Simulation summary

formula & symmetry & case & functional & result \\
\hline
Mn₃WO₆ & #146 & double counting: following, kelvin: 600 & PBEsol+DMFT at 600 K & magnetic-ion contribution to the states at the poorer edge of the DMFT gap (0 if there is no gap or a wide band sets it) 2 %; site-averaged persistent magnetic moment μ_Mn in DMFT 4.8 μB \\
Rb3CrF6 & Fm-3m & - & r2SCAN+U+rVV10 & formation enthalpy -3.10 eV atom⁻¹ \\
WCo2ZnAl4 & I4/mmm & - & DFT-r2SCAN & calculated bandgap energy 0.00 eV \\
MnGaSb₂O₆ & #2 & - & DFT-HSE06 & calculated lowest direct bandgap 2.90 eV \\
rock-salt RbCl & #225 & - & G0W0@r2SCAN (with r2SCAN's spin-orbit coupling added) & calculated smallest direct gap from G0W0 with spin-orbit coupling 8.28 eV; calculated energy difference between the lowest direct and fundamental quasiparticle gaps (G₀W₀ including spin–orbit coupling) 0.00 eV \\
GeSbI₂ & #156 & - & r2SCAN+rVV10 & volume 35.2 Å³/atom \\
NaTi₂VO₆ & #12 & - & r2SCAN+U & D_calc 3.83 g/cc; formation energy with respect to competing phases 12 meV atom⁻¹ \\
NaNbF₆ & #102 & - & DFT-PBE & magnetic moment 0.00 Bohr magnetons per atom \\